Simulation summary

r2SCAN meta-GGA predicts that Be substituting for Al in chalcopyrite AgAlSe2 [I-42d] (1 in 8) has a lattice constant a of 5.970 Å, a unit-cell edge length c of 10.84 Å, an average distance from the impurity site to the 4 nearest atoms of 2.242 Å and a volume change per atom of -1.947 %.
r2SCAN meta-GGA gives a Fe substitutional on Ga (site 2 of 5) in Ga$_{5}$Al$_{3}$N$_{7}$P [P3m1] (Fe doping level: 20%) a lattice constant a of 3.219 Å, a unit-cell edge length c of 21.41 Å, an average distance from the impurity site to the 4 nearest atoms of 1.995 Å and a volume change per atom of -0.219 %.